First-principles data

Formula, Symmetry, Theory, Result
TiNb4Mo3, Pmmm, r2SCAN meta-GGA, states at the Fermi level 0.94 per eV per atom
ScInS2, R3m, r²SCAN+SOC, valence spin splitting 0.00 meV; conduction spin splitting 0.00 meV
Y2Ni3AgGe4, P-4m2, r2SCAN meta-GGA, formation energy -0.61 eV/atom
Sr2AgAu2, Immm, r2SCAN meta-GGA, reflectance (450 nm) 48 %; reflectance (550 nm) 58 %; reflectance (633 nm) 62 %; reflectance (650 nm) 62 %